Within r²SCAN, the (010) Al2SeS2 surface (Cc) is found to have a surface formation energy of 0.46 J m-2.

the (311) La5B2N6 surface (C2/m) was studied in r²SCAN, where its surface formation energy equals 0.98 J m-2.

the (10-11) GaCo4Ge3 surface (R3) was studied in r²SCAN, where its surface formation energy equals 1.41 J m-2.

Within r²SCAN, the (10-14) surface of Ta2Mo5 (R-3m) is found to have a surface formation energy of 3.26 J m-2.

Within r2SCAN+rVV10, the (013) surface of Ca2PO3N (Pnma) is found to have a surface formation energy of 1.28 J m-2.

Within r2SCAN+rVV10, the (110) PbSbO2I surface (Cmcm) is found to have a surface formation energy of 0.42 J m-2.

the (210) zinc-blende SnGe surface was studied in r2SCAN+rVV10, where its surface formation energy equals 0.98 J m-2.

the (0001) GdCaO2 surface (R-3m) was studied in r2SCAN+rVV10, where its surface formation energy equals 1.32 J m-2.

Within r2SCAN+rVV10, the (113) surface of Pd7Se2 (P21/c) is found to have a surface formation energy of 1.30 J m-2.

the (111) Cu2AgSbTe4 surface (I-42m) was studied in r²SCAN, where its surface formation energy equals 0.30 J m-2.

Within r2SCAN+rVV10, the (201) BiPtSb surface (P213) is found to have a surface formation energy of 1.05 J m-2.

The (01-1) surface of Ag9Ge2O8(NO3) (P1) was studied in r²SCAN (remark: may be polar), where its surface formation energy equals 0.46 J m-2.